First-principles data

MgV2O4 (I4_1/amd), substitutional Au impurity at the Mg site, site fraction 1/4; r2SCAN+rVV10 (remark: not the ground state); density of states within about 0.4 eV of the Fermi energy: 0.446 states/eV per atom; spin polarisation in the vicinity of the Fermi level: 99.91 %; total spin moment per cell: 15 Bohr magnetons; maximum local spin moment: 1.593 Bohr magnetons
MoPt2 (C2/m); r2SCAN; lattice parameter a: 4.823 angstrom; b lattice parameter: 8.317 angstrom; cell parameter along the c axis: 2.764 angstrom; mass density: 17.76 g/cm³; nearest-neighbor distance averaged over all atoms: 2.732 angstrom; mean bond length at the Pt site for 12-fold coordination: 2.780 angstrom
SrAu2SnS4 (I222), (100) surface, 6.5 Å film; HSE06; ionization potential: 6.57 eV
Hf5Nb4C6 (P1); SCAN+rVV10; density of states within about 0.4 eV of the Fermi energy: 0.347 states/eV per atom
Sc2Ti2BiSb (I4mm); r2SCAN+SOC; density of states within about 0.4 eV of the Fermi energy: 1.058 states/eV per atom
Ca4AsBiO (I4mm), substitutional H impurity at the O site, site fraction 1/5; r2SCAN; lattice parameter a: 4.610 angstrom; cell parameter along the c axis: 16.44 angstrom; ⟨d⟩ from the doped site to its 5 NNs: 2.351 angstrom; relative change in mean atomic volume: 0.436 %
Hf3PdNiAuAl3 (P3), neutral Pd antisite on the Hf site, supercell size: 27 atoms, reference: pure elements; r2SCAN; formation energy: 1.02 eV
MgZn3SSe3 (Cm), neutral Mg vacancy, supercell size: 32 atoms, reference: pure elements; PET-MAD-S 1.6 (machine-learned potential); formation energy: 5.19 eV